When a (010) slab of ordered GaP0.75Sb0.25 (Cm) (7.9 Å thick) is calculated with AM05, the computed smallest direct gap is 1.460 eV.

We ran HSE06 on a (11-20) slab of MgCN2 (R-3m) (8.2 Å thick) and found that its computed smallest direct gap is 4.554 eV.

When Be2HgZn3S6 (C2) is calculated with HSE06, the computed smallest direct gap is 3.138 eV.

We ran HISS on a (010) slab of Ga2AlB2As5 (Cm) (5.6 Å thick) and found that its computed smallest direct gap is 1.053 eV.